Calculated properties

Calculations on an N dangling bond (backed by three Ga) with added H near the interface of Si3N4 on the polar faces of Al0.25Ga0.75N (1.0 Å inside Al0.25Ga0.75N from interface 2, Si3N4/Al0.25Ga0.75N on the (000-1) N face) with HSE06 (remark: one site in one model; a lower structure may be missing; not checked against measurements) yield a binding energy (positive if bound) relative to interstitial H 5.8 Å into the Al0.25Ga0.75N (Fermi level at the VBM of Al0.25Ga0.75N) of 0.7 eV, a binding energy (positive if bound) relative to interstitial H 5.8 Å into the Al0.25Ga0.75N (Fermi level at mid-gap of Al0.25Ga0.75N) of 2.29 eV and a binding energy (positive if bound) relative to interstitial H 5.8 Å into the Al0.25Ga0.75N (Fermi level at the CBM of Al0.25Ga0.75N) of 1.36 eV.